{"compound": "Si2Cl6 on p(2×1)-O/Mo(110), 0.5 ML O in threefold hollows", "system": "not dissociated, surface concentration 0.89E14 cm-2", "method": "r2SCAN+rVV10", "remark": "at best metastable, as a reacted form is lower in r2SCAN+rVV10", "shortest nonbonded distance from adsorbate Cl to surface Mo [Å]": 3.47, "largest change in Si-Si bond length on adsorption [Å]": 0.041, "largest change in Si-Cl bond length on adsorption [Å]": 0.009}